First-principles data

With r²SCAN, we obtain for ordered In0.5Al0.5P (space group No. 122) a band gap's slope at 300 K of -0.34 meV/K, a band gap's zero point shift of -69 meV, a band gap's shift at 300 K of -139 meV, a band gap's change from 0 to 300 K of -70 meV and a mean electronic permittivity of 8.40.
With r2SCAN and r2SCAN+rVV10, we obtain for BSeF (space group No. 160) a highest polar longitudinal frequency of 1284 cm-1.
Calculations on ZrSeS (space group P21/m) with r2SCAN+rVV10 yield a nearest neighbours (Zr–S) of 2.56 Å and a nearest neighbours (Zr–Se) of 2.68 Å.
Calculations on Zn2Si2SbAs3 (space group C2) (at 600 K) with r²SCAN yield a frequency below which heat is carried (50%) of 45 cm-1 and a frequency below which heat is carried (90%) of 100 cm-1.
Calculations on STAS (TaAl3Sr3Si2O14) with r²SCAN yield a percent change of axes for 1 percent of volume (a) of 0.39 and a percent change of axes for 1 percent of volume (c) of 0.23.
With HSE06 + SOC, we obtain for positive charge carriers (holes) in GaInZnSe4 (space group No. 82) a Seebeck coefficient at 900 K (doping 1e+18 per cm³) of 686 μV/K, a Seebeck coefficient at 900 K (doping 1e+19 per cm³) of 488 μV/K, a Seebeck coefficient at 900 K (doping 1e+20 per cm³) of 296 μV/K and a Seebeck coefficient at 900 K (doping 1e+21 per cm³) of 136 μV/K.
With r2SCAN+U, we obtain for AlGaMnO4 (space group No. 63) (T/K = 600) a frequency below which heat is carried in 100 nm grains (50%) of 102 cm-1 and a frequency below which heat is carried in 100 nm grains (90%) of 266 cm-1.
With r²SCAN, we obtain for MnNdSbO (space group No. 129) (T/K = 300) a cubic forces at classical thermal displacements percent of harmonic of 18, a four phonon percent of heat carrying phonons scattering of 8 and a tunnelling percent of conductivity of 1.
Calculations on scheelite HfGeO4 (T/K = 300) with r²SCAN yield a frequency below which heat is carried (50%) of 73 cm-1 and a frequency below which heat is carried (90%) of 270 cm-1.
Calculations on Ba7Cl2F12 (space group No. 174) with r²SCAN yield a nearest neighbours (Ba–F) of 2.55 Å and a nearest neighbours (Ba–Cl) of 3.32 Å.
Calculations on HgCdTeSe (space group R3m) (at 300 K) with r2SCAN+rVV10 yield a frequency below which heat is carried (50%) of 33 cm-1 and a frequency below which heat is carried (90%) of 84 cm-1.
Calculations on electrons in Mg5Si2O8F2 (space group P21/c) with HSE06 + SOC yield a Seebeck coefficient at 900 K (doping 1e+18 per cm³) of -531 μV/K, a Seebeck coefficient at 900 K (doping 1e+19 per cm³) of -334 μV/K and a Seebeck coefficient at 900 K (doping 1e+20 per cm³) of -153 μV/K.
Calculations on electron transport in Zn2MgTeO6 (space group No. 15) with r2SCAN + SOC yield a Seebeck coefficient at 300 K (doping 1e+18 per cm³) of -347 μV/K, a Seebeck coefficient at 300 K (doping 1e+19 per cm³) of -163 μV/K and a Seebeck coefficient at 300 K (doping 1e+20 per cm³) of -46 μV/K.
Calculations on MgNiO2 (space group R-3m) (at 300 K) with r2SCAN+U yield a lattice thermal conductivity of 25 W/(m K), an isotopically pure lattice thermal conductivity of 27 W/(m K), a lattice thermal conductivity in 100 nm grains of 15 W/(m K), a lattice thermal diffusivity of 7.2 mm²/s, an isochoric heat capacity of 3.47 MJ/(m³ K) and a heat capacity weighted anharmonic linewidth percent of frequency of 1.1.
Experimentally, CsBr (Pm-3m) has an electronic permittivity of 2.78 and a refractive index of 1.67 (at 3000 nm). With HSE, we obtain for CsCl-type CsBr an electronic permittivity of 2.93, a refractive index of 1.71, a birefringence of 0.000, a reflectance below the gap of 0.069 and an electronic polarisability of 7.22 Å³ per formula unit.
With r2SCAN+rVV10, we obtain for Mo2WTe4S2 (space group No. 156) (remark: has imaginary modes; may be too low, without LO-TO splitting) a highest phonon frequency of 406 cm-1.